Calculated properties

formula  space group  functional  remark  result
Bi<sub>2</sub>FeAlO<sub>6</sub>  R3  MACE-MPA-0 (machine-learned potential)  not the ground state  volume per atom 12 Å3/atom
HfZrTiN<sub>3</sub>  I4mm  DFT-PBEsol  -  ΔH<sub>f</sub> -1.9 eV atom⁻¹